Computed values

With DFT-PBEsol, we obtain for LaIrH6 (R-3m) a ΔHf of -0.57 eV atom⁻¹. With DFT (LDA), we obtain for ordered ScSb0.2P0.8 (Immm) (with the lattice vectors of Y5SbP4) a DOS within ~0.2 eV of EF of 0.167 states/eV per atom. Calculations on ordered Ba0.5Ca1.5Ag (P4mm) with HISS yield a calculated E_gap of 0.00 eV. Calculations on RhPtCuAl (Pmmm) with DFT-HSE06 yield a cell volume per atom of 13.3 Å³/atom. Calculations on HfMo2Si2C5 (P3m1) with DFT-r2SCAN yield a ΔHf of 0.06 eV atom⁻¹. Calculations on Ag2SnSeTe2 (Cmc2_1) with DFT-PBEsol yield a cell volume per atom of 30.5 Å³/atom. With DFT-PBEsol, we obtain for Cs3ReO4 (I-42m) a direction-averaged hole mass mh (harmonic mean) of 2.665 m_0, a VRH shear modulus G of 11.07 GPa, an isotropic Young's modulus in the Voigt–Reuss–Hill (VRH) scheme of 29.41 GPa, an elastic stiffness coefficient c11 of 63.82 GPa and an elastic stiffness coefficient c12 of 25.87 GPa. With DFT (LDA), we obtain for Ba2BN2Cl (R-3m) (remark: doubtful) a direction-averaged hole mass mh (harmonic mean) of 1.937 m_0. With SCAN, we obtain for Ag2CdGeSe4 (I-4) a calculated minimum vertical band gap of 0.414 eV. Calculations on MoGeO2 (R-3m) (uniaxial [11-20] strain of -3%, laterally clamped) with HSE12s (remark: doubtful) yield a DOS within ~0.2 eV of EF of 0.269 states/eV per atom and a total energy per atom referenced to zero strain of 9.717 meV per atom. Calculations on Cu5Al3 (Cmmm) with DFT-PBEsol yield a DOS within ~0.2 eV of EF of 0.228 states/eV per atom. With vdW-DF-cx, we obtain for CdHgZn2S4 (P-42m) a frequency of the lowest Γ-point optical mode (negative values denote imaginary frequencies) of 25.07 cm^-1.